We ran r2SCAN meta-GGA on Ga₃ZnZr₂ [Fmmm, No. 69] and found that its resistivity × MFP, worst axis is 44.4 ×10⁻¹⁶ Ω m².